Computed values

Compound & Symmetry & Case & Method & Remark & N adsorption energy (RPBE) [eV] \\
\hline
BiLa$_{8}$Sn$_{5}$ & No. 82 & - & RPBE & - & -2.57 \\
(011)-oriented Fe$_{4}$Ge$_{4}$Sc$_{3}$ surface & No. 71 & slab: large & RPBE & - & -0.33 \\
CO$_{2}$Sc$_{3}$ & No. 71 & - & RPBE & −0.64 eV and −0.62 eV on other faces & -0.42 \\
AgBa & No. 62 & - & RPBE & relaxed again to a volume 9% larger than its try's & 0.35 \\
(130)-oriented HfPTi$_{2}$ surface & No. 63 & - & RPBE & - & -3.45 \\
(100)-oriented Ga$_{5}$Mn$_{2}$ surface & No. 127 & - & RPBE & - & 0.10 \\
(0001)-oriented ClCo$_{2}$Sm$_{2}$ surface & No. 166 & - & RPBE & - & -1.21 \\
(001)-oriented N$_{3}$Sc$_{2}$Ti surface & No. 139 & - & RPBE & - & 0.78 \\
(211)-oriented DyGa$_{3}$ surface & No. 221 & - & RPBE & - & 0.02 \\
(111)-oriented GaLi surface & No. 227 & - & RPBE & relaxed again to a volume 8% larger than its try's & 0.80 \\
ZnSc6S4 & Cmcm & (130) surface & RPBE & - & -2.30 \\
(100)-oriented cubic spinel O$_{4}$V$_{2}$Zn surface & - & - & RPBE & - & 0.55 \\
AlMo$_{2}$ & No. 164 & - & RPBE & −1.66 eV on another face & -1.10 \\
Th4AlGe & I422 & - & RPBE & −2.14 eV on another face & -2.55 \\
MAX-phase CGaTa$_{2}$ & - & - & RPBE & −0.99 eV on another face & -2.39 \\
(20$\bar{1}$)-oriented AlGe$_{2}$La$_{2}$ surface & No. 15 & - & RPBE & - & -1.26 \\
(102)-oriented LaOSn surface & No. 129 & - & RPBE & - & 0.31 \\